| compound | space group | theory | remark | effective mass of electrons [m0] |
|---|---|---|---|---|
| Pb2Sb2O4BrCl | Amm2, orthorhombic | AM05 | - | 0.32 |
| BaSrIrNiO6 | F-43m, cubic | r2SCAN meta-GGA | doubtful | 5.20 |
| Sn2BO3Br | P321 | optB88-vdW | - | 0.87 |
| BaSrZnTeO6 | F-43m, cubic | mBJ | - | 0.34 |